Simulation summary

Calculations on intermetallic Zr8Cu2FeNi [P422] with HSE06 yield an atomic volume of 18.8 Å³/atom.

With BEEF-vdW, we obtain for Ru_Fe in iron cobalt nickel boride FeCo2NiB4 [Pm] (1 in 4) an electronic DOS in a window of about ±0.4 eV centered on the Fermi energy of 0.401 states/eV per atom.